DFT results

Cl6CsRbSr2 (Cmmm)
functional: mBEEF
mean atomic volume: 35.7 Å³ per atom